Simulation summary

Task: estimate the HSE06 hybrid DFT result for the C_{O} defect in Ba1 N8 O1 Si6 (space group Imm2).
Answer: (-1/-2) CTL above the VBM 3.43 eV and (-1/-2) CTL below the CBM 2.19 eV

Task: estimate the r2SCAN meta-GGA result for the (001) surface of Sr2Cu6P5 (space group I4/mmm) (ending in half a plane of Sr over P).
Answer: average surface energy 0.84 J/m2 and tensile surface stress averaged over both faces and all in-plane directions 2.6 N/m

Task: estimate the r2SCAN meta-GGA result for the V_{Pt}^0 defect in Ni7 Pt1 (space group Fm-3m) (Pt-rich chemical potentials).
Answer: ΔEf 2.4 eV

Q: What does r²SCAN+rVV10 with HSE06 band edges give for the P_{S} defect in gallium(II) sulfide (GaS) (space group P-6m2) (2i site, fractional coordinates 2/3, 1/3, 0.15, growth regime where this defect forms most readily)?
A: The formation energy with the Fermi level at midgap is 0.83 eV.

Task: estimate the r²SCAN with HSE06 band edges result for interstitial Ni in β-Ga2O3 (space group C2/m) (remark: further charges may be stable).
Answer: (+4/+3) CTL above the VBM 0.77 eV, (+4/+3) CTL below the CBM 3.41 eV, (+1/0) CTL above the VBM 3.43 eV and (+1/0) CTL below the CBM 0.75 eV

Task: estimate the HSE06 hybrid DFT result for the (100) surface of KTb2CuS4 (space group Cmcm) (ending in KTb2CuS4 over KTb2CuS4, from the bulk band edges) (remark: 4f levels left out).
Answer: CBM depth below vacuum 3.2 eV

Task: estimate the HSE06 hybrid DFT result for O vacancy in BiInO3 (space group Pna21) (site 4a at 0.17 0.16 0.23) (remark: further charges may be stable).
Answer: (+2/0) CTL above the VBM 2.36 eV and (+2/0) CTL below the CBM 1.82 eV

Q: What does r²SCAN+rVV10 with HSE06 band edges give for the O_{P} defect in ordered In0.875Ga0.125P (space group F-43m) (16e (0.88, 0.88, 0.88))?
A: The (+1/0) CTL above the VBM is 1.13 eV and the (+1/0) CTL below the CBM is 0.28 eV.

Task: estimate the HSE06 hybrid DFT result for a V_{O}-Al_{Zn} pair in zincite (zinc oxide) (remark: shallow levels aren't counted).
Answer: highest thermodynamically stable charge state 3 e and most negative thermodynamically stable charge state 1 e

Q: What does r²SCAN with HSE06 band edges give for interstitial Te in Ta2O3(TeO3)2 (space group P21/c) (in the growth that favours it most) (remark: further charges may be stable)?
A: The defect formation energy at the valence band maximum (q = +6) is -9.89 eV, the defect formation energy at the valence band maximum (q = +4) is -7.54 eV, the defect formation energy at the valence band maximum (q = +3) is -4.70 eV, the defect formation energy at the valence band maximum (q = +2) is -2.57 eV, the defect formation energy at the valence band maximum (q = +1) is 0.28 eV and the defect formation energy at the valence band maximum (q = 0) is 3.07 eV.

Task: estimate the r²SCAN with HSE06 band edges result for the F_{O} defect in As2 Ba1 O6 (space group C2/c) (8f (0.18, 0.38, 0.04), growth conditions giving the lowest defect formation energy).
Answer: defect formation energy at the valence band maximum (q = +1) -1.93 eV, defect formation energy at the valence band maximum (q = 0) 1.58 eV and defect formation energy at the valence band maximum (q = -1) 4.26 eV

Task: estimate the r²SCAN+U+rVV10 result for Cl7 I1 Ti3 (space group Cm).
Answer: ΔEf -1.8 eV per atom

Q: What does r²SCAN with HSE06 band edges give for O vacancy in RbLuO2 (space group R-3m) (remark: further charges may be stable)?
A: The zero-phonon line energy E_ZPL for capture of an electron by the defect with charge +2 is 2.52 eV, the structural relaxation energy after a defect of charge +2 captures an electron is 0.81 eV, the mean phonon energy Eph for capture of an electron by the +2 charge state is 44 meV, the lower limit of the Huang-Rhys parameter for electron capture at q = +2 is 18.3, the classical nonradiative multiphonon (NMP) barrier for electron capture in charge state +2 is 0.91 eV and the PL peak position for radiative electron capture by the +2 charge state is 1.71 eV.

Task: estimate the r2SCAN meta-GGA result for a dilute Bi solute in C15 TiCo2 (space group Fd-3m) (remark: it replaces Ti; with a chemical potential of -0.82 eV for the replaced atom).
Answer: solution energy referenced to the solute's elemental chemical potential 1.06 eV

Task: estimate the r²SCAN+rVV10 with HSE06 band edges result for the Mg_{In} defect in Cu2 Ga1 In1 Se2 Te2 (space group C2) (growth conditions giving the lowest defect formation energy).
Answer: formation energy with the Fermi level at midgap 0.31 eV

Task: estimate the r²SCAN+rVV10 result for C6H5Cl3KNO5Ru (space group P-1).
Answer: exfoliation energy 19.0 meV/Å^2, exfoliation energy 30 meV/atom, single-layer ionisation potential 6.04 eV and single-layer electron affinity 3.72 eV

Q: What does r2SCAN meta-GGA give for the (111) face of CsCl-type ScAu (half a plane of Au termination above Sc)?
A: The average surface stress (fxx + fyy)/2 (positive in tension) is 1.9 N/m.

Q: What does r²SCAN with HSE06 band edges give for the O_{i} defect in strontium orthostannate (Sr2SnO4) (space group Cmce) (growth conditions giving the lowest defect formation energy) (remark: further charges may be stable)?
A: The formation energy with the Fermi level at midgap is 1.72 eV.

Q: What does r²SCAN with HSE06 band edges give for C on O's site in KBePO4 (space group Pna21) (site 4a at 0.01 0.59 0.01)?
A: The FWHM at 300 K of the luminescence from hole capture by a centre of charge 0 is 0.88 eV.

Task: estimate the r2SCAN meta-GGA result for a neutral Mn vacancy in Mn3Al5 (space group I4/mmm) (site 2a at 0 0 0, Mn-rich).
Answer: E_f (unrelaxed) 1.50 eV and change in total magnetic moment 3.4 μB

Q: What does r2SCAN meta-GGA give for the (001) face of Ag1 O6 Si1 Te1 (space group C2/c) (half a plane of Ag termination above 3 O)?
A: The surface formation energy is 0.8 J/m2.

Q: What does r²SCAN with HSE06 band edges give for the Mg_{Al} defect in ordered Sc0.25Al0.75N (space group Cm) (2a position with (x, y, z) = (0.24, 0, 0.9))?
A: The emission FWHM at 300 K for electron capture in charge state 0 is 0.44 eV.

Q: What does HSE06 hybrid DFT give for the V_{O} defect in As1 In1 Li4 O6 (space group C2) (4c site (0.22, 0.15, 0.28)) (remark: further charges may be stable)?
A: The (+2/0) CTL above the VBM is 2.71 eV, the (+2/0) CTL below the CBM is 2.18 eV, the (0/-2) CTL above the VBM is 4.37 eV and the (0/-2) CTL below the CBM is 0.52 eV.

Q: What does r²SCAN+rVV10 with HSE06 band edges give for Sn on In's site in InAsS3 (space group Pnma) (in the growth that favours it most)?
A: The formation energy with the Fermi level at midgap is -0.31 eV.

Q: What does HSE06 hybrid DFT give for the (100) surface of Sr6GeO8 (space group Fm-3m) (ending in Sr2GeO4 over O, from the bulk band edges)?
A: The ionisation energy is 4.8 eV.

Q: What does HSE06 hybrid DFT give for a F_{O}-C_{O} pair in alpha-quartz silica (space group P3221) (remark: the host may rearrange around C_O–F_O(+3); C_O–F_O(+3) may not be converged)?
A: The binding energy Eb (Fermi level at the valence band maximum, > 0 is attractive) is -1.23 eV.

Q: What does r2SCAN meta-GGA give for the (001) face of P1 Ti3 (space group P42/n) (Ti termination above Ti and TiP)?
A: The workfunction is 3.2 eV.

Task: estimate the r²SCAN+U result for the (100) face of Ca2 Fe1 Ga1 O5 (space group Pnma) (2 O termination above O).
Answer: surface formation energy 1.3 J/m2

Q: What does r2SCAN meta-GGA give for B on Si's site next to F on O's site in Si2N2O (space group Cmc21) (remark: B_Si–F_O(-2) is lower with its parts further apart; the host may rearrange around B_Si–F_O(-2))?
A: The metastable (-1/-2) CTL above the VBM is 5.13 eV.

Q: What does r2SCAN meta-GGA give for the (010) surface of Sr6Fe(CN2)2N3 (space group P21212) (ending in half a plane of N over C, N, Sr, Sr, SrN, FeN, SrN, Sr, Sr, N, C, 2 N and C, from the bulk band edges)?
A: The CBM depth below vacuum is 1.6 eV.

Task: estimate the HSE06 hybrid DFT result for the (001) face of sodium calcium pyrophosphate (Na2CaP2O7) (space group P-1) (NaO termination above O, from the bulk band edges).
Answer: CBM depth below vacuum 0.8 eV

Task: estimate the HSE06 hybrid DFT result for the (111) face of lithium thiocyanate (LiSCN) (space group Pnma) (S termination above Li (out of LiS) and C, from the bulk band edges).
Answer: ionisation energy 6.5 eV